Calculated properties

compound	case	theory	remark	result
amorphous SiO2 with a surface F coverage of 4.1 nm⁻²	etch step (*O)SiF3 + CF2(g) → SiF3-CF2-*O (CF2 inserting into the Si-O back bond; once the site has reacted with 2 HF), at a site with one Si that starts bonded to F at 1.56, F at 1.57, F at 1.57 and O at 1.60 Å, whose 1.60 Å bond breaks, 1.45 nm² cell	transition-state theory on rev-vdW-DF2//r2SCAN+rVV10	r2SCAN+rVV10 missed its lab check on barriers; one patch of a glass that a learned potential made; one site of one small amorphous model; the surface is metastable, as it has a lower form	log10 of the rate of passage through the TS in s⁻¹ per free site from the gas-phase reactant at 1 Torr and 25 °C -11.7; log10 of the rate of passage through the TS in s⁻¹ per free site from the gas-phase reactant at 1 Torr and 250 °C -6.8; log10 of the rate of passage through the TS in s⁻¹ per free site from the gas-phase reactant at 1 Torr and 600 °C -4.1; log₁₀ of the surface reaction rate constant k (s⁻¹) from the adsorbed state at 25 °C -5.2; log₁₀ of the surface reaction rate constant k (s⁻¹) from the adsorbed state at 250 °C 0.9
H-terminated Ge(111) (one H per surface Ge atom)	etch step (*Ge)3GeH + MeOH(g) → (*Ge)3Ge(OCH3) + H2(g) (MeOH replacing H), 1.25 nm² cell	transition-state theory on r2SCAN+rVV10	this method missed its lab check on barriers	log10 of the rate of passage through the TS in s⁻¹ per free site from the gas-phase reactant at 1 Torr and 25 °C -20.9; log10 of the rate of passage through the TS in s⁻¹ per free site from the gas-phase reactant at 1 Torr and 250 °C -11.1; log10 of the rate of passage through the TS in s⁻¹ per free site from the gas-phase reactant at 1 Torr and 600 °C -5.7; log₁₀ of the surface reaction rate constant k (s⁻¹) from the adsorbed state at 25 °C -13.9; log₁₀ of the surface reaction rate constant k (s⁻¹) from the adsorbed state at 250 °C -3.1
2×1-reconstructed clean Ge(001)	reaction SnH4(g) → SnH3* + H* (dissociative adsorption; SnH3 goes to the Ge atom and H to the Sn atom) at neighbouring atoms of two dimers in one row (bare Ge and bare Sn), 2.56 nm² cell	transition-state theory on r2SCAN+rVV10	this method missed its lab check on barriers; a barrierless path may exist; a lower path may exist; may be too high, as neighbouring dimers tilt alike at a saddle	log rate (base 10, s⁻¹ per free site) with the gas at 1 Torr as the initial state, at 300 °C -0.1; log rate (base 10, s⁻¹ per free site) with the gas at 1 Torr as the initial state, at 400 °C 0.4; log rate (base 10, s⁻¹ per free site) with the gas at 1 Torr as the initial state, at 500 °C 0.7; log10 k (s⁻¹) for barrier crossing from the adsorbed state, 300 °C 5.7; log10 k (s⁻¹) for barrier crossing from the adsorbed state, 400 °C 6.7; log10 k (s⁻¹) for barrier crossing from the adsorbed state, 500 °C 7.5
β-Si3N4(0001) surface with 6.0 F atoms and 6.0 NH groups per nm²	etch step H(g) → H (on the site's own Si), with the surface's N-Si parted (the first reaction of H• near the Si-N back bond (to *NH) of (*N)2(*NH)SiF), 1.50 nm² cell	transition-state theory on rev-vdW-DF2//r2SCAN+rVV10	r2SCAN+rVV10 missed its lab check on barriers; a lower path may exist; another bond may react more easily; semilocal DFT tends to lower or remove radicals' barriers; the saddle may be that of another motion	log10 of the rate of passage through the TS in s⁻¹ per free site from the gas-phase reactant at 1 Torr and 25 °C -12.9; log10 of the rate of passage through the TS in s⁻¹ per free site from the gas-phase reactant at 1 Torr and 250 °C -5.5; log10 of the rate of passage through the TS in s⁻¹ per free site from the gas-phase reactant at 1 Torr and 600 °C -1.6
I-Si(100) surface (2×1, 1 I on each dimer atom)	etch step (*Si)2(*SiI)SiI + H2O(g) → (*Si)2SiI(OH) + *SiHI (H2O breaking the Si-Si dimer bond), 1.18 nm² cell	transition-state theory on rev-vdW-DF2//r2SCAN+rVV10	r2SCAN+rVV10 missed its lab check on barriers; a higher saddle may lie on the way; a lower path may exist; includes the strain of a crowded layer	log10 of the rate of passage through the TS in s⁻¹ per free site from the gas-phase reactant at 1 Torr and 25 °C -30.3; log10 of the rate of passage through the TS in s⁻¹ per free site from the gas-phase reactant at 1 Torr and 250 °C -16.3; log10 of the rate of passage through the TS in s⁻¹ per free site from the gas-phase reactant at 1 Torr and 600 °C -8.7; log₁₀ of the surface reaction rate constant k (s⁻¹) from the adsorbed state at 25 °C -24.0
H-covered InP(001)-2×2	reaction In(CH3)3(g) + H* → In(CH3)2* + CH4(g) (exchange with a surface group; the molecule's C atom bonds to the surface group's H atom, and the rest of the molecule stays on the surface) at a surface P atom, one H on each dimer, 1.39 nm² cell	transition-state theory on ωB97M-V//r2SCAN+rVV10	not checked against measurements	log rate (base 10, s⁻¹ per free site) with the gas at 1 Torr as the initial state, at 400 °C -1.2; log rate (base 10, s⁻¹ per free site) with the gas at 1 Torr as the initial state, at 550 °C -0.9; log rate (base 10, s⁻¹ per free site) with the gas at 1 Torr as the initial state, at 700 °C -0.7; log10 k (s⁻¹) for barrier crossing from the adsorbed state, 400 °C 4.1; log10 k (s⁻¹) for barrier crossing from the adsorbed state, 550 °C 5.6; log10 k (s⁻¹) for barrier crossing from the adsorbed state, 700 °C 6.7
hydroxylated m-HfO2(001) (7.6 bridging OH nm⁻²)	reaction O-TaCl4* + H2O → O-TaCl3(OH)* + HCl (co-reactant's ligand exchange; following O-H* + TaCl5 → O-TaCl4* + HCl; the grafted Ta is bonded to two O of the surface), 1.06 nm² cell	transition-state theory on HSE06-D3(BJ)//r2SCAN+rVV10	r2SCAN+rVV10 missed its lab check on barriers; a higher saddle may lie on the way; the barrier may be largely the molecule's release from another site; the products lie above the transition state	lg(r/s⁻¹) per vacant site for reaction from the gas phase at 300 °C and 1 Torr 2.9; lg(r/s⁻¹) per vacant site for reaction from the gas phase at 400 °C and 1 Torr 3.0; log10 k for the surface reaction of the adsorbed reactant (k in s⁻¹, 100 °C) -1.3; log10 k for the surface reaction of the adsorbed reactant (k in s⁻¹, 200 °C) 2.0; log10 k for the surface reaction of the adsorbed reactant (k in s⁻¹, 300 °C) 4.2; log10 k for the surface reaction of the adsorbed reactant (k in s⁻¹, 400 °C) 5.7
InN(0001) surface with spectator H adatoms away from the reaction site	reaction SiH2Cl2(g) + NH2* → NH(SiH2Cl)* + HCl(g) (exchange with a surface group; the two bonds swap partners) at a surface In atom, H on three top atoms in four, a neighbouring In bears H, 1.30 nm² cell	transition-state theory on r2SCAN+rVV10	not checked against measurements; a higher saddle may lie on the way; the products lie above the transition state; the saddle may be that of another motion; the surface rearranged as it relaxed	log rate (base 10, s⁻¹ per free site) with the gas at 1 Torr as the initial state, at 400 °C 3.4; log rate (base 10, s⁻¹ per free site) with the gas at 1 Torr as the initial state, at 550 °C 3.3; log rate (base 10, s⁻¹ per free site) with the gas at 1 Torr as the initial state, at 700 °C 3.3; log10(k/s⁻¹) from an intermediate at 400 °C -0.6; log10(k/s⁻¹) from an intermediate at 550 °C 2.1; log10(k/s⁻¹) from an intermediate at 700 °C 3.9
bare monoclinic ZrO2(001)	etch step CH2F2(g) → CH2F (on 1 O and 1 Zr) + F (on 2 Zr), with the surface's Zr-O parted (CH2F2 breaking its C-F bond), 1.07 nm² cell	transition-state theory on RPBE//r2SCAN+rVV10	not checked against measurements; the surface is metastable, as it has a lower form	lg(r/s⁻¹) per free surface site at 25 °C, starting from the gas at a pressure of 1 Torr -20.4; lg(r/s⁻¹) per free surface site at 250 °C, starting from the gas at a pressure of 1 Torr -11.1; lg(r/s⁻¹) per free surface site at 600 °C, starting from the gas at a pressure of 1 Torr -5.8
a-Al2O3 with 7.2 F/nm²	ligand transfer F* + Ga(CH3)3 → CH3* + GaF(CH3)2, which hands CH3 to a top Al atom (originally bonded to 2 O and 2 F), 1.11 nm² cell	transition-state theory on RPBE//r2SCAN+rVV10	r2SCAN+rVV10 missed its lab check on barriers; a higher saddle may lie on the way; one patch of a glass that a learned potential made; the products lie above the transition state; the saddle may be that of another motion; the surface is metastable, as it has a lower form; this method's largest rise lies between other states	lg(r/s⁻¹) per free surface site at 150 °C, starting from the gas at a pressure of 1 Torr -5.1; lg(r/s⁻¹) per free surface site at 250 °C, starting from the gas at a pressure of 1 Torr -4.3; lg(r/s⁻¹) per free surface site at 350 °C, starting from the gas at a pressure of 1 Torr -3.6
HfF4(100)	ligand transfer F* + TiCl4 → Cl* + TiFCl3, which hands Cl to a top Hf atom (originally bonded to 6 F; already with 1 Cl in place of as many F), 1.52 nm² cell	transition-state theory on RPBE//r2SCAN+rVV10	r2SCAN+rVV10 missed its lab check on barriers; a lower path may exist; the barrier may be largely the molecule's release from another site	lg(r/s⁻¹) per free surface site at 150 °C, starting from the gas at a pressure of 1 Torr -23.6; lg(r/s⁻¹) per free surface site at 250 °C, starting from the gas at a pressure of 1 Torr -19.0; lg(r/s⁻¹) per free surface site at 350 °C, starting from the gas at a pressure of 1 Torr -15.8